Calculated properties

MACE-MPA-0+D3(BJ) (machine-learned potential) run on orthorhombic CsPSO₂ (space group Immm, #71) (remark: doubtful: the cell and its end members may not have kept one structure) finished: ΔH_mix relative to CsPS₃ (Immm) and CsPO₃ (Immm) = 83.35 meV/atom